Calculated properties

We ran HSE06 on As(P) in orthorhombic Sr4PSe2 in #63 (1 in 6) and found that its substitutional energy is -0.32 eV.
When Cu(Ir) (site 3 of 3) in orthorhombic WIr2Co in #38 (1 in 16) is calculated with PBEsol (remark: doubtful), the M_tot per cell is 2.699 μB.
We ran r2SCAN on Fe(Mn) in orthorhombic SrCaMnSe3 in #63 (1 in 6) (remark: not the ground state) and found that its M_tot per cell is 29 μB and its largest local magnetic moment (spin contribution) is 4.328 μB.
When V(Au)^{0} in rhombohedral YAuO2 in #166 (28-atom cell) is calculated with r2SCAN (remark: doubtful), the M_tot per cell is 1 μB.
We ran r2SCAN on monoclinic Ti4CoPt3Si4 in #6 and found that its lattice constant a is 6.291 Å, its lattice parameter b is 3.750 Å and its cell parameter along the c axis is 7.253 Å.
As measured, bulk Al2O3 (θ, C2/m) has a band gap of 7.4 eV. We ran HSE06@PBE on a (100)-oriented theta-aluminium oxide surface (22.9 Å film) and found that its calculated electronic band gap is 6.22 eV.
We ran HSE06 on the (100) surface of Rb2NaHgF6 in I4/m (9.2 Å film) (remark: doubtful: it includes the strain energy of another functional's geometry) and found that its γ_surf is 0.29 J/m2.
We ran HSE06+D3(BJ) on a nanosheet of monoclinic Hf2SnS5Se in #8 (2 layers) and found that its calculated electronic band gap is 1.48 eV.